Computed values

CaCl8Na2Os (P2/m) | HSE06 | calculated direct gap Eg^dir: 1.88 eV
CoCrSe3Tl (P21/m) | HSE06 | calculated direct gap Eg^dir: 1.04 eV | bandgap calculated with spin–orbit coupling (SOC): 0.84 eV
RbKZnSn (P21/m) | HSE06 | calculated direct gap Eg^dir: 0.90 eV | bandgap calculated with spin–orbit coupling (SOC): 0.71 eV | calculated direct gap Eg,dir with spin-orbit coupling included: 0.91 eV
CaCl2Co4O12Te4 (C2/c) | HSE06 | calculated direct gap Eg^dir: 4.08 eV | bandgap calculated with spin–orbit coupling (SOC): 3.95 eV
BeBr4InRb (P21/m) | HSE06 | calculated direct gap Eg^dir: 4.61 eV | bandgap calculated with spin–orbit coupling (SOC): 4.23 eV
Bi4O11V2 (Cm) | HSE06 | calculated direct gap Eg^dir: 3.77 eV | bandgap calculated with spin–orbit coupling (SOC): 3.41 eV | calculated direct gap Eg,dir with spin-orbit coupling included: 3.52 eV
Li2IBr·2H2O (Pmm2) | HSE06 | calculated direct gap Eg^dir: 5.00 eV | bandgap calculated with spin–orbit coupling (SOC): 4.79 eV | calculated direct gap Eg,dir with spin-orbit coupling included: 4.79 eV
KLiMn(CO3)(PO4) (P21) | r2SCAN+U | calculated direct gap Eg^dir: 2.16 eV
MgHgTe2 (Pmn21) | HSE06 | calculated direct gap Eg^dir: 1.37 eV | bandgap calculated with spin–orbit coupling (SOC): 1.13 eV | calculated direct gap Eg,dir with spin-orbit coupling included: 1.13 eV
LiO6Pr2Rh (P21/c) | HSE06 (remark: 4f levels left out) | calculated direct gap Eg^dir: 1.40 eV
LaC6N9 (Cmcm) | HSE06 | calculated direct gap Eg^dir: 5.04 eV | bandgap calculated with spin–orbit coupling (SOC): 5.02 eV
Co3Cu2Mn3O16 (Cm) | r2SCAN+U | calculated direct gap Eg^dir: 0.30 eV
AcO4SrV (I4mm) | HSE06 | calculated direct gap Eg^dir: 2.07 eV | bandgap calculated with spin–orbit coupling (SOC): 2.07 eV
O3SrTe (P21/c) | GW (G₀W₀@r2SCAN) | calculated direct gap Eg^dir: 6.16 eV | Z(VBM): 0.78 | quasi-particle pole strength at the conduction band bottom: 0.83 | bandgap calculated with spin–orbit coupling (SOC): 5.97 eV | calculated direct gap Eg,dir with spin-orbit coupling included: 6.13 eV
Ba2O6TcTh (Fm-3m) | HSE06 | calculated direct gap Eg^dir: 2.99 eV
BaSCl (Immm) | HSE06 | calculated direct gap Eg^dir: 3.43 eV | bandgap calculated with spin–orbit coupling (SOC): 3.42 eV
C12H13IN2O4 (P21) | HSE06 | calculated direct gap Eg^dir: 3.92 eV | bandgap calculated with spin–orbit coupling (SOC): 3.52 eV | calculated direct gap Eg,dir with spin-orbit coupling included: 3.90 eV
Mg2Na3Te6U (C2/m) | HSE06 | calculated direct gap Eg^dir: 1.32 eV
BrNRa2 (R-3m) | HSE06 | calculated direct gap Eg^dir: 1.83 eV | bandgap calculated with spin–orbit coupling (SOC): 1.47 eV | calculated direct gap Eg,dir with spin-orbit coupling included: 1.76 eV
Li3Te4U (P2/c) | r2SCAN+rVV10 | calculated direct gap Eg^dir: 0.54 eV | bandgap calculated with spin–orbit coupling (SOC): 0.47 eV
O2Pd (P42/mnm) | HSE06 | calculated direct gap Eg^dir: 0.52 eV
AgClIn2S3 (R-3m) | HSE06 | calculated direct gap Eg^dir: 1.94 eV | bandgap calculated with spin–orbit coupling (SOC): 1.90 eV
C7H9BO3 (P21/c) | HSE06 | calculated direct gap Eg^dir: 4.62 eV | bandgap calculated with spin–orbit coupling (SOC): 4.62 eV
Cr2NiO8Pb (P-3m1) | HSE06 | calculated direct gap Eg^dir: 3.64 eV | bandgap calculated with spin–orbit coupling (SOC): 3.37 eV